SevenNet-l3i5 (machine-learned potential) predicts that In2GaPAs2 (space group Cm, monoclinic) (+1% equibiaxial strain in (001)) (remark: without LO-TO splitting) has a maximum zone-center phonon frequency (no LO-TO splitting) of 324 cm⁻¹.